Calculated properties

According to r2SCAN+rVV10, CuPt7Sn8Te8 (P1) has a modulus of rigidity of 47 GPa and a modulus of elasticity of 123 GPa.

According to PBEsol, trigonal CsSc2S3 (P-3m1) has a modulus of rigidity of 41 GPa and a modulus of elasticity of 101 GPa.

At the r2SCAN level, hexagonal LiMg2Zn3 (P63/mmc) shows a modulus of rigidity of 39 GPa and a modulus of elasticity of 96 GPa.

According to r2SCAN+rVV10, rhombohedral In3Se (R-3m) has a modulus of rigidity of 20 GPa and a modulus of elasticity of 51 GPa.

According to PBEsol, delafossite CuAlO2 (R-3m) has a modulus of rigidity of 83 GPa and a modulus of elasticity of 217 GPa.

At the r2SCAN level, rhombohedral Al2Cr3O12 (R-3) shows a modulus of rigidity of 33 GPa and a modulus of elasticity of 74 GPa.

At the r2SCAN+U level, tetragonal Mg24Zn4CrV3O32 (P4/mmm) shows a modulus of rigidity of 111 GPa and a modulus of elasticity of 273 GPa.

At the r2SCAN level, triclinic Pt4Bi3Sb5 (P1) shows a modulus of rigidity of 54 GPa and a modulus of elasticity of 138 GPa.